DFT results

clean amorphous InGaZnO4 surface, surface Zn atom (bonded to 3 O, and to Cl of the adsorbate; 1.2 Å below the adsorbate-free surface's top heavy atom) beside intact adsorbed SiCl4, adsorbed at an areal density of 0.86/nm² / PBEsol ΔSCF on r²SCAN+rVV10 geometries (remark: its lab check passed, but had no case like this; one small patch, and a learned potential made the glass; its calibration, in a metal, may not carry over; at best metastable, as a reacted form is lower) / core-level Zn 2p3/2 binding energy (from the vacuum level of the adsorbate-free surface, calibrated to one measured line) 1028.12 eV
fluorinated wurtzite ZnO(10-10), with 11.9 F per nm², surface Zn atom (bonded to 3 O and F; 2.6 Å below the surface's top heavy atom; one of 4 alike) / PBEsol ΔSCF on r²SCAN+rVV10 geometries (remark: its lab check passed, but had no case like this; the surface is metastable, as it has a lower form; its calibration, in a metal, may not carry over) / core-level Zn 2p3/2 binding energy (from the vacuum level, calibrated to one measured line) 1027.75 eV
zinc-blende ZnS(110), with one H2S for each top Zn, a third of them split into SH and H, surface Zn atom (bonded to 4 S; 2.0 Å below the surface's top heavy atom; one of 6 alike) / HSE06 ΔSCF on r²SCAN+rVV10 geometries (remark: its lab check passed, but had no case like this; the surface is metastable, as it has a lower form; its calibration, in a metal, may not carry over) / core-level Zn 2p3/2 binding energy (from the vacuum level, calibrated to one measured line) 1026.70 eV